- niobium trialuminide [#139], Cl at a vacancy trap on the Al sublattice, lowest-energy V_Al site, Cl coordination: 4 Nb + 8 Al, incl. E_f(V_Al), μ_Cl from Cl₂(g), μ_Al from pure Al: r2SCAN+rVV10 on rescaled r2SCAN geometries (remark: not checked against measurements) heat of solution without zero-point correction 2.89 eV, ZPE-corrected solution energy (ZPE from r2SCAN) 2.90 eV
- Co_i in amorphous TiSi₂O₆, q = +3 e, Fermi level in mid-gap, arithmetic mean over the global-minimum sites of the cells: DFT-r2SCAN (remark: not checked against measurements; a learned potential made the glass) dissolution energy relative to bulk Co 1.83 eV, solution energy relative to a free cobalt atom -2.79 eV